First-principles data

Formula, Space group, System, Theory, Remark, Result
cotunnite-type EuCl₂, -, "neutral interstitial Cl, periodic cell with 24 atoms", DFT-HSE06, "doubtful: the cells may differ in a second way, such as a distortion that only some of them made, so their differences needn't come from the stated change", calculated widest gap near the Fermi level 3.337 eV; calculated gap between filled and empty levels 0.097 eV
In4GaP3Sb2, F222, "Sn substituting for Sb, 1 in 6", DFT-r2SCAN, -, substitution energy 0.90 eV
Sn2GeSi, P21/m, "(001) surface, 7.0 Å film, hydrogen-capped", DFT-HSE06, -, calculated smallest direct gap 1.369 eV
ordered Ba₁.₅Sr₀.₅CaTcO₆, P4̄, -, DFT-HSE06, "doubtful: the run may have ended in a false, metastable or unconverged electronic or spin state", calculated band gap 0.00 eV
HfTa₄Nb₂C₇, P1̄, "neutral Hf on the Nb site, pure-element reservoirs, 28-atom supercell", DFT-r2SCAN, -, formation energy -0.98 eV
CsPdC2N2Br, I4/mmm, -, PBEsol+DMFT, -, calculated band gap 1.41 eV
Al2SiGeO6, P31m, -, DFT-PBEsol, -, formation energy -2.60 eV/atom
Ag₅Cu, P3̄m1, "Mn-for-Cu substitution, 1/4 substitution", TM, doubtful: it includes the strain energy of another functional's geometry, substitution energy 0.21 eV
ordered SnS₀.₂Se₀.₈(100) slab, I4/mmm, 8.4 Å thick, TM, doubtful: it includes the strain energy of another functional's geometry, surface energy 0.27 J/m2
Ti2TaNi, P4/mmm, -, DFT-r2SCAN, -, volume 15.5 Å³/atom
BaCaZn(110) slab, P4/mmm, 10.9 Å thick, DFT-r2SCAN, -, work function 2.59 eV
Pt5PdCu6, P2/m, "(001) surface, 6.5 Å film", r2SCAN+D3(BJ)-ATM, -, surface energy 1.83 J/m2
ordered Cd₀.₅Hg₀.₅Te, P3m1, "neutral Te vacancy (site 2 of 6), pure-element reservoirs, 36-atom supercell", r2SCAN+D4, -, formation energy 3.10 eV
Sc₂TiZn₃(110) slab, P4/mmm, 6.9 Å thick, DFT-HSE06, -, work function 3.97 eV
BaCaB4F16, C2/m, -, DFT (LDA), -, mean electron effective mass 1.44 m_e
Ti₂WRu(110) slab, P4/mmm, 4.3 Å thick, DFT-PBEsol, -, density of states within about 0.2 eV of the Fermi level 1.254 states/eV per atom
Ta₂W(001) slab, I4/mmm, 14.6 Å thick, DFT-PBEsol, -, density of states within about 0.2 eV of the Fermi level 0.831 states/eV per atom
NbSe₂, P6₃/mmc, "N-for-Se substitution (site 1 of 2), 12.5% N doping", MGGAC, -, density of states within about 0.4 eV of the Fermi level 0.483 states/eV per atom
ordered YTe₀.₅S₀.₅, P6₃/mmc, -, PET-MAD-S 1.6 (machine-learned potential), -, formation energy -1.96 eV/atom
Ba₄Mg₃Ag, P4/mmm, "In-for-Mg substitution (14-fold site), 1/12 substitution", DFT-HSE06, -, density of states within about 0.4 eV of the Fermi level 0.799 states/eV per atom
ZrTa2C3, I4/mmm, -, DFT-r2SCAN, -, lattice constant a 3.213 Å; lattice constant c 13.60 Å
Ba₂CdS₃, Pnma, "Sr-for-Ba substitution (10-fold site), 1/16 substitution", DFT-HSE06, -, calculated widest gap near the Fermi level 3.167 eV; calculated gap between filled and empty levels 3.167 eV
WGeAs(100) slab, C2/m, 12.0 Å thick, DFT-HSE06, -, work function 4.93 eV
RhPt₂B, Pmmn, "neutral Rh vacancy, pure-element reservoirs, 32-atom supercell", r2SCAN+SOC, doubtful: it includes the strain energy of another functional's geometry, formation energy 1.14 eV
In3BiSe, P21/m, "(100) surface, 19.5 Å film", DFT-PBEsol, -, mean distance to the nearest neighbour 2.891 Å; distance between the film's outermost nuclei 19.62 Å; shortest distance between two atoms 2.689 Å
Mg8Pt2Ni, C2/m, "(110) surface, 12.8 Å film", DFT-r2SCAN, -, mean distance to the nearest neighbour 2.615 Å; distance between the film's outermost nuclei 12.19 Å; shortest distance between two atoms 2.568 Å
K₂HTiF₇, P2₁/m, "vanadium-for-Ti substitution, 1/4 substitution", DFT-HSE06, -, calculated widest gap near the Fermi level 3.488 eV; calculated gap between filled and empty levels 3.488 eV; net spin moment of the cell 1 μB; largest spin moment on one atom 0.831 μB
ordered Cs₀.₅K₀.₅NaTe(101̄0) slab, P3̄m1, 18.5 Å thick, DFT-HSE06, -, calculated band gap 2.00 eV
VRuCoNi, Pmmm, "Ag substituting for Ru, 12.5% Ag", DFT-r2SCAN, doubtful, density of states within about 0.4 eV of the Fermi level 0.642 states/eV per atom; spin polarisation near the Fermi level -41.81 %; net spin moment of the cell 9.898 μB; largest spin moment on one atom 1.668 μB
Ba₂In₆Sn(112̄0) slab, P3̄m1, 13.5 Å thick, DFT-HSE06, -, calculated band gap 0.00 eV
HfZrTiTe₆, Cm, -, r2SCAN+D3(BJ), -, lattice constant a 15.02 Å; lattice constant b 3.907 Å; lattice constant c 9.516 Å; density 6.765 g/cm³; mean distance to the nearest neighbour 2.827 Å; β of the conventional cell 107.8 °
Au₆Cu₇(101̄1) slab, R3̄m, 8.4 Å thick, DFT-PBEsol, -, work function 4.83 eV